{"formula": "jeppeite (K2Ti6O13)", "sg": "C2/m", "case": "at 300 K", "xc": "r²SCAN", "upper cut-off frequency enclosing 50% of the integrated spectral thermal conductivity κ(ω) [cm⁻¹]": 70, "upper cut-off frequency enclosing 90% of the integrated spectral thermal conductivity κ(ω) [cm⁻¹]": 307}
{"formula": "La4SbTe2Se", "sg": "P2/m, monoclinic", "case": "600 K", "xc": "r²SCAN+rVV10", "upper cut-off frequency enclosing 50% of the integrated spectral thermal conductivity κ(ω) [cm⁻¹]": 53, "upper cut-off frequency enclosing 90% of the integrated spectral thermal conductivity κ(ω) [cm⁻¹]": 98}
{"formula": "Er3CrS6", "sg": "Pnnm", "case": "at 600 K", "xc": "r²SCAN", "upper cut-off frequency enclosing 50% of the integrated spectral thermal conductivity κ(ω) [cm⁻¹]": 52, "upper cut-off frequency enclosing 90% of the integrated spectral thermal conductivity κ(ω) [cm⁻¹]": 159}
{"formula": "copper germanate", "sg": "C2/m, monoclinic", "case": "300 K", "xc": "r²SCAN+rVV10", "upper cut-off frequency enclosing 50% of the integrated spectral thermal conductivity κ(ω) [cm⁻¹]": 75, "upper cut-off frequency enclosing 90% of the integrated spectral thermal conductivity κ(ω) [cm⁻¹]": 217}